{"compound": "Cd4SSe2Te", "space_group": "P3m1", "method": "GGA-PBE", "computed band gap [eV]": 0.00}
{"compound": "Al2SeS", "space_group": "P-6m2", "system": "(0001) biaxial strain, ε = -0.75%", "method": "PET-OMAD-S+D3(BJ) (machine-learned potential)", "energy relative to the unstrained cell [meV/atom]": 0.896, "mean in-plane stress, positive in tension [GPa]": -0.893}
{"compound": "Y3Sc2GaN6", "space_group": "P3m1", "method": "GGA-PBEsol", "hole mass (harmonic mean over directions) [m_e]": 0.514}
{"compound": "Hf3S5Se", "space_group": "P3m1", "method": "PET-OMat-S+D3(BJ) (machine-learned potential)", "remark": "without LO-TO splitting", "top optical phonon [cm⁻¹]": 332}
{"compound": "Bi2WO6", "space_group": "Cmce", "method": "HSE06@PBE", "computed smallest direct gap [eV]": 2.077}
{"compound": "NaBiO2", "space_group": "P21/m", "method": "GGA-PBEsol", "mean electron mass [electron masses]": 0.44}
{"compound": "LiPbP", "space_group": "P42/mmc", "method": "PET-MAD-S 1.6 (machine-learned potential)", "bulk modulus [GPa]": 38}
{"compound": "P2TeO8", "space_group": "Pnnm", "system": "input structure in space group 58, Pnnm", "method": "DFT-LDA", "remark": "doubtful: it includes the strain energy of another functional's geometry", "energy of formation [eV per atom]": -1.82}
{"compound": "WSe2", "system": "two-dimensional (2D) nanosheet", "method": "PBEsol+SOC", "ionization potential [eV]": 4.90}
{"compound": "V2AlO4", "space_group": "I41/amd", "system": "-1% biaxial strain in the (001) plane", "method": "GGA-PBE", "remark": "doubtful", "density of states within about 0.4 eV of the Fermi level [states/eV per atom]": 0.353}
{"compound": "MnFeCo", "space_group": "P3m1", "method": "DFT-LDA", "energy of formation [eV per atom]": -0.05}
{"compound": "GaAl3As4", "space_group": "Cc", "method": "TPSS", "remark": "doubtful", "mean electron mass [electron masses]": 0.33}
{"compound": "Sr3HfPb2O9", "space_group": "Cmmm", "system": "on the lattice of Sr3HfTi2O9", "method": "r²SCAN", "computed band gap [eV]": 2.19}
{"compound": "C54 TiSi2", "space_group": "Fddd", "system": "pressure: 5 GPa", "method": "LAK", "density of states within about 0.2 eV of the Fermi level [states/eV per atom]": 0.323}
{"compound": "Cu6GaPb", "space_group": "Pmm2", "system": "uniaxial strain ∥ [100]: -3%", "method": "PET-OMat-S (machine-learned potential)", "volume [Å³ per atom]": 14.2}
{"compound": "Cs2Ag2SiGeO6", "space_group": "C2", "method": "r²SCAN", "volume [Å³ per atom]": 17.9}
{"compound": "cubic KCdF3", "space_group": "Pm-3m", "method": "r²SCAN", "computed band gap [eV]": 3.76}
{"compound": "SrCN2", "space_group": "R-3m", "method": "AM05", "remark": "without LO-TO splitting", "top optical phonon [cm⁻¹]": 710}
{"compound": "face-centered cubic Ir", "method": "r²SCAN", "density of states within about 0.2 eV of the Fermi level [states/eV per atom]": 0.869, "mean Fermi velocity [10⁵ m/s]": 8.244}
{"compound": "YInN2", "space_group": "P4/nmm", "method": "GGA-PBE", "lowest optical phonon at the zone centre (negative if imaginary) [cm⁻¹]": 90.65}
{"compound": "chalcopyrite AgAlSe2", "space_group": "I-42d", "system": "on the lattice of AgGaSe2", "method": "GGA-PBE", "remark": "without LO-TO splitting", "top optical phonon [cm⁻¹]": 335}
{"compound": "ReMo3S8", "space_group": "Imm2", "method": "PBE+D3(BJ)", "density [g/cm³]": 5.896, "mean distance to the nearest neighbour [Å]": 2.392, "lattice constant a [Å]": 3.133, "lattice constant b [Å]": 24.10, "lattice constant c [Å]": 5.451, "mean distance from the Re site to its 6 nearest neighbours [Å]": 2.393}
{"compound": "Mg3ZnO4", "space_group": "P-43m", "method": "PBE+D3(BJ)", "volume [Å³ per atom]": 12.2}
{"compound": "Fe2Pt3Mn3", "space_group": "P-4m2", "method": "GGA-PBE", "remark": "not the ground state", "net moment [μB per atom]": 2.17}